At the r²SCAN level, a (010) slab of GaHo3O6 [Cmc21] (outermost layer 2 O, subsurface O) (remark: 4f levels left out) shows an ESS − EV (filled surface states) of 0.67 eV, an unoccupied surface-state depth (Ec − Ess) of 0.61 eV and a mean of the two principal surface stresses (tension positive) of 1.5 N/m.
According to r²SCAN, a (0001) slab of C4Hf3Ta [R-3m] (outermost layer a half layer of Hf, subsurface C, Hf, C and Hf and, on the other side, outermost layer a half layer of Hf, subsurface C and Ta) has a surface energy γ̄ (mean of top and bottom surfaces) of 4.25 J/m2 and a mean tensile surface stress τ (in-plane average) of 0.6 N/m.
At the r2SCAN with HSE06 band edges level, Br_{S} in AgAlP2S6 [Fdd2] (16b (0.02, 0.24, 0.5)) (remark: further charges may be stable) shows a ZPL (h⁺ capture at q = -1) of 1.67 eV, a Franck–Condon shift for hole capture at charge -1 of 0.65 eV, a mean energy of the phonons coupled to hole capture by a centre of charge -1 of 25 meV, a Huang–Rhys factor (lower bound) for hole capture in the -1 charge state of 25.8, a classical hole capture barrier (q = -1) of 0.40 eV and a vertical emission energy for radiative hole capture by the -1 state of 1.02 eV.
According to r2SCAN with HSE06 band edges, O vacancy in Ag2ScInO4 [P-3m1] (site 2d at 1/3 2/3 0.08) (remark: further charges may be stable) has a transition level ε(+/2+) measured from the VBM of 0.93 eV, a transition level ε(+/2+) measured down from the CBM of 1.24 eV, a transition level ε(0/+) measured from the VBM of 1.55 eV and a transition level ε(0/+) measured down from the CBM of 0.62 eV.
According to r2SCAN with HSE06 band edges, Li_{Mg} in β-Mg2O7P2 (remark: further charges may be stable) has a transition level ε(−/0) measured from the VBM of 1.83 eV and a transition level ε(−/0) measured down from the CBM of 5.66 eV.
At the HSE level, F_{i}-Mg_{Hf} in monoclinic HfO2 (remark: Mg_Hf–F_i(-1) can rearrange into a lower defect; Mg_Hf–F_i can rearrange into a lower defect; the host may rearrange around F_i(0); F_i can rearrange into a lower defect) shows a binding energy Eb for neutral pair from neutral constituents (> 0 is attractive) of 0.45 eV.
According to r²SCAN, a (10-1) slab of CuNbTe2 [P21/m] (outermost layer 2 Te, subsurface Nb) has a mean of the two principal surface stresses (tension positive) of 1.1 N/m.
According to HSE, a randomly substituted solid solution of InxSc1−xTaO4 (x = 0.35) [P2/c] has a computed SOC-corrected band gap of 5.57 eV, a computed smallest direct gap of 5.80 eV and a computed bowing parameter b of the energy gap of 0.92 eV.
According to DD-RSH-CAM, Fe_{Nb} in Ba4Nb2O12Te [R3m] (crystallographic site 3a located at 0, 0, 0.29) has a transition level ε(−/0) measured from the VBM of 0.81 eV, a transition level ε(−/0) measured down from the CBM of 4.85 eV, a transition level ε(2−/−) measured from the VBM of 0.88 eV, a transition level ε(2−/−) measured down from the CBM of 4.78 eV, a transition level ε(4−/2−) measured from the VBM of 3.95 eV and a transition level ε(4−/2−) measured down from the CBM of 1.71 eV.
At the r²SCAN level, Y_{Ca}-O_{F} in CaF2 [Fm-3m] shows a binding energy Eb for O_{F}^0 + Y_{Ca}^+ -> (O_{F}–Y_{Ca})^+ (> 0 is attractive) of 0.09 eV and a binding energy Eb for O_{F}^- + Y_{Ca}^+ -> (O_{F}–Y_{Ca})^0 (> 0 is attractive) of 1.13 eV.
At the HSE level, the (10-10) surface of Rb2ZrF6 [P-3m1] (ending in RbF over 2 F, from the bulk band edges) shows an electron affinity (EA) of -0.1 eV.
At the r²SCAN level, V_{Y}^0 in Al3NiY10 [P63/mmc] (Wyckoff 2a, (x, y, z) = (0, 0, 0), Y-rich chemical potentials) shows a formation energy E_f of 1.4 eV.